DFT results

* Ni<sub>2</sub>OSe [R-3m, rhombohedral]: revPBE lowest ω<sub>opt</sub>(Γ) (< 0 if imaginary) -102.7 cm^-1